DFT results

GGA-PBE run on Ga2Al3P5 (space group Cm), Zn substituting for Ga, 1 in 6 finished: computed largest gap near E_F = 1.539 eV, computed ε(lowest unoccupied) − ε(highest occupied) = 0.000 eV
B3LYP run on PbSn₃Te₄ (space group Pm3̄m) finished: computed largest gap near E_F = 0.843 eV, computed ε(lowest unoccupied) − ε(highest occupied) = 0.843 eV
GGA-PBE run on InN₃ScY (space group Imm2) finished: computed largest gap near E_F = 1.209 eV, computed ε(lowest unoccupied) − ε(highest occupied) = 1.209 eV
HSE06@PBE run on MoSeTe (space group Cm) finished: computed largest gap near E_F = 1.105 eV, computed ε(lowest unoccupied) − ε(highest occupied) = 1.105 eV
PBE+D3(BJ) run on cubic perovskite O₃SnSr finished: computed largest gap near E_F = 0.721 eV, computed ε(lowest unoccupied) − ε(highest occupied) = 0.721 eV; vs experiment: O3SnSr (orthorhombic perovskite, Pnma): band gap = 4.27 eV (indirect)
HSE03 run on beta-Si3N4 (space group P63/m), neutral Si vacancy, 28-atom cell finished: computed largest gap near E_F = 4.334 eV, computed ε(lowest unoccupied) − ε(highest occupied) = 0.000 eV, maximum site-projected spin moment = 0.767 Bohr magnetons; vs experiment: undoped Si3N4 (amorphous): band gap = 5.0 eV (298 K)
PBE0@PBE run on Al₂O₃ (space group R3̄), phosphorus-for-oxygen substitution (P_O), 1 in 24 finished: computed largest gap near E_F = 2.846 eV, computed ε(lowest unoccupied) − ε(highest occupied) = 2.728 eV, total spin magnetic moment of the cell = 1 Bohr magnetons, maximum site-projected spin moment = 0.277 Bohr magnetons; vs experiment: undoped Al2O3 (phase not stated): band gap = 8.8 eV
HSE run on CdHg2S3 (space group P3m1), Cu substituting for Cd, 1 in 4 finished: computed largest gap near E_F = 0.639 eV, computed ε(lowest unoccupied) − ε(highest occupied) = 0.000 eV